Formula	System	Functional	Remark	Result
hydroxylated (101) face of α-cristobalite SiO$_2$ with 4.9 OH nm⁻² present as single silanols	band of the Mo-O stretch of O bonded to Mo and Si (mixed with the Si-O stretch of O bonded to Mo and Si; one mode per cell) at the reacting site before the step O-MoCl4* + AlEt3 → O-MoEtCl3* + AlEt2Cl (earlier: MoCl5 binds at O-H and loses Cl as HCl), cell area 1.6 nm²	r²SCAN+rVV10	not checked against measurements	integrated IR absorption intensity per cell, polarised along the surface normal 370 km/mol
m-hafnium(IV) oxide	H$_{i}$-La$_{Hf}$, ground-state structure at each charge state q	HSE06	not checked against measurements	relaxation volume in charge state -2 with the Fermi level at the valence band maximum 15.0 Å³; relaxation volume for q = -2, E$_F$ at the CBM 14.9 Å³; dΔE_f/dε for (001) in-plane biaxial strain (positive in tension), q = -2, ε$_F$ = 0 at the VBM -277 meV/%; formation energy strain slope, uniaxial tension ∥ [100], q = -2, E$_F$ − E$_{VBM}$ = 0 -125 meV/%